According to r2SCAN+rVV10, monoclinic CsScP₂SeS₆ [C2] has an effective mass of electrons of 0.91 m0. At the r2SCAN level, orthorhombic GdPd₂Ga [Pnma] shows a gadolinium electric field gradient (Vzz) of 7.65 ×10²¹ V/m², an EFG asymmetry parameter η at the Gd site of 0.55, a magnitude of the Gd quadrupole coupling constant of 235 MHz, a maximum gadolinium nuclear quadrupole resonance (NQR) frequency of 123 MHz, a palladium electric field gradient (Vzz) of -6.47 ×10²¹ V/m² and an EFG asymmetry parameter η at the Pd site of 0.81. According to r2SCAN+rVV10, orthorhombic C₂H₅N₃O₄S₂ [P2₁2₁2₁] has a hull distance of 168 meV/atom, an energy of cohesion of 4.27 eV/atom and a density of 1.97 g/cm^3. At the r2SCAN level, cubic La₅Rh₃In₂ [I2₁3] shows a rhodium electric field gradient (Vzz) of -15.2 ×10²¹ V/m², an EFG asymmetry parameter η at the Rh site of 0.76, an indium electric field gradient (Vzz) of 3.12 ×10²¹ V/m², an EFG asymmetry parameter η at the In site of 0.00, a magnitude of the In quadrupole coupling constant of 58.2 MHz and a maximum indium nuclear quadrupole resonance (NQR) frequency of 9.70 MHz.